Calculated properties

According to r2SCAN+rVV10, BaBi<sub>2</sub>F<sub>12</sub> (space group P-1, triclinic) has an elastic constant (C11) of 52.9 GPa, an elastic constant (C12) of 16.7 GPa, an elastic constant (C13) of 18.4 GPa, an elastic constant (C22) of 53.0 GPa, an elastic constant (C23) of 19.7 GPa and an elastic constant (C33) of 47.9 GPa.